{"compound": "4H-silicon carbide", "system": "pair made of a C vacancy and a vanadium-for-Si substitution, polytype: 4H, defect charge: -2, total spin: 1/2, C site: hexagonal, Si site: quasi-cubic, approx. defect point group: Cs", "method": "DD-PBE0 on HSE06 geometries", "net spin on all the C atoms [electrons]": -0.01, "net spin on all the Si atoms [electrons]": -0.09, "net spin on all the V atoms [electrons]": 1.10}
{"compound": "surface reaction HCHO_ads → HCO_ads + H_ads on Mo(110) with 12.5 × 10¹⁴ cm⁻² of preadsorbed CO", "system": "1.12 nm² surface supercell", "method": "harmonic transition-state theory on optB88-vdW//rev-vdW-DF2", "remark": "the same calculation in rev-vdW-DF2 missed its lab check on clean surfaces' barriers; the barrier may be too high, as the path starts above the reactants' lowest state; any barrier to entering the layer is left out", "log10 of the reaction probability per collision from the gas (300 °C, if the layer doesn't block it)": -2.9}
{"compound": "aqueous oxidation of the Si-H bond of SiH-H on an edge of a ten-atom cage cut from silicon and capped with H, as on a (100) face (a cluster model of silicon) by H2O2 with F⁻", "system": "3 more explicit waters, c(etchant) = 1 mol/L, etchant preassembled, oxidation in multiple steps", "method": "LC-ωPBE-D3(BJ)/SMD//B3LYP-D4", "remark": "this method missed its lab check; the change with temperature is unreliable", "log10 of the Eyring rate per bond in s⁻¹ (80 °C, 1 mol/L of preassociated etchant)": -10.8}
{"compound": "the gas-phase reaction Rh(Me-amd)3 + NH3 → Rh(NH2)(Me-amd)2 + HMe-amd", "system": "Me-amd: N,N'-dimethylacetamidinato", "method": "transition-state theory on ωB97M-V//PBE0-D3(BJ)", "remark": "not checked against measurements; the saddle lies below the separated products; the reactants first form a complex; the barrier from the reactants' complex may be much higher", "log10 of the rate per molecule in s⁻¹ under 100 Pa of the co-reactant (300 °C)": -2.1, "log10 of the rate per molecule in s⁻¹ under 100 Pa of the co-reactant (400 °C)": -0.3}
{"compound": "alpha-alumina", "system": "Ag_Al center, charge 0, spin 1, about C3 symmetry, nucleus: O with 4 Al at 1.85 to 1.97 Å, 4.73 Å from the atom with the most spin, mean of 3 alike", "method": "r2SCAN on HSE06 geometries", "quadrupole coupling eQVzz/h of ¹⁷O [MHz]": 2.36, "net spin on the atom (in its Voronoi cell) [electrons]": 0.013}
{"compound": "a free-standing (010) film of 2 cation layers cut from polar orthorhombic (Pca21) Hf0.5Zr0.5O2", "system": "polar axis c, Hf and Zr in alternate planes, bare", "method": "HSE06 on r2SCAN+rVV10 geometries", "remark": "not checked against measurements; it may have no barrier to the lower form; only metastable", "surface energy (mean of both faces) [J/m²]": 1.66}
{"compound": "near-interfacial V_Ge center in a SiO2-on-Ge(001) stack", "system": "4.9 Å deep on the Ge side of interface 1, 4 Ge bonds at the site", "method": "DFT-HSE06", "remark": "one site in one model; shallow levels aren't counted", "stable charge with the Fermi level at the VBM of Ge [e]": 0.00, "stable charge with the Fermi level at the CBM of Ge [e]": -2}
{"compound": "(001)-oriented monoclinic HfO2 after surface hydroxylation (7.6 × 10¹⁴ OH/cm² in bridging sites)", "system": "Si atom (bonded to 4 Cl, and to O of the surface) of intact adsorbed SiCl4, surface coverage 0.95 nm⁻²", "method": "r2SCAN ΔSCF on r2SCAN+rVV10 geometries", "remark": "not checked against measurements", "core-level Si 2p3/2 binding-energy shift (relative to Si bonded to 4 Cl in gaseous SiCl4) [eV]": -1.59, "initial-state part of the Si 2p3/2 shift (relative to Si bonded to 4 Cl in gaseous SiCl4) [eV]": -0.31, "final-state (screening) part of the Si 2p3/2 shift (relative to Si bonded to 4 Cl in gaseous SiCl4) [eV]": -1.28}